Calculated properties

Crystal & Space group & Theory & E_form [eV per atom] \\
\hline
SrCu8Zn4 & I4/mmm & DFT-r2SCAN & -0.06 \\
orthorhombic CdSnSbAs & I2₁2₁2₁ & r2SCAN+rVV10 & -0.10 \\
orthorhombic Ti₆Fe₅Ge & Immm & DFT-r2SCAN & -0.29 \\
orthorhombic PrCoAl₄ & Pmma & DFT-r2SCAN & -0.50 \\
trigonal RaRuTeO₆ & P312 & DFT-r2SCAN & -1.68 \\
orthorhombic SrRu₂GeN & Cmcm & DFT-r2SCAN & -0.49 \\
tetragonal CmTeCl & P4/nmm & r2SCAN+rVV10 & -2.05 \\
tetragonal Rh₃Sn & I4/mmm & DFT-r2SCAN & -0.27 \\
Li2CoAlO4 & C2/m & r2SCAN+U & -2.38 \\
tetragonal Y₂Ir₅GaB₂ & P4/mbm & DFT-r2SCAN & -0.80 \\
SrLaAuSe3 & Pnma & r2SCAN+rVV10 & -1.75 \\
orthorhombic ZrAu₆Zn₅ & Cmmm & DFT-r2SCAN & -0.28 \\
hexagonal Mg₄Ir₂InGe & P6̄m2 & DFT-r2SCAN & -0.40 \\
orthorhombic Ca₃Pt₂Al₂ & Pbcm & DFT-r2SCAN & -0.90 \\
tetragonal Ca₂MnCu₃As₄ & P4̄m2 & DFT-r2SCAN & -0.64 \\
tetragonal Ca₃Zn₂In & P4/mmm & DFT-r2SCAN & -0.35 \\
Rh2PdZn3 & P4/mmm & DFT-r2SCAN & -0.52 \\
monoclinic In₂SiSeS₂ & C2/m & r2SCAN+rVV10 & -0.51 \\
orthorhombic Sc₄BBr₆ & Pbam & r2SCAN+rVV10 & -1.66 \\
monoclinic C₁₅H₂₀N₂O₃ & Cc & r2SCAN+rVV10 & -0.25 \\
LiGa3I4 & I4/mmm & r2SCAN+rVV10 & -0.53 \\
BaPd5Ga2 & Immm & DFT-r2SCAN & -0.65 \\
Zr2Ni2GaBi & I-42d & DFT-r2SCAN & -0.62 \\
monoclinic Pd₅Au₅Al₂ & C2/m & DFT-r2SCAN & -0.38 \\
orthorhombic Sr₃ScP₃ & Pnma & r2SCAN+rVV10 & -1.42 \\
monoclinic V₃Mo₂Cr₂ & C2/m & DFT-r2SCAN & -0.01 \\
Sr2PdBr & P21/m & r2SCAN+rVV10 & -1.21 \\
tetragonal Ca₂Au₃ZnGa₄ & P4̄m2 & DFT-r2SCAN & -0.56 \\
tetragonal Cs₂AmF₈ & I4/mmm & DFT-r2SCAN & -2.83 \\
HfVAu4 & P4/mmm & DFT-r2SCAN & -0.38 \\
rhombohedral MnGe₃I₈ & R3̄m & r2SCAN+U+rVV10 & -0.44 \\
tetragonal Hf₆CoCu & I4/mmm & DFT-r2SCAN & -0.11 \\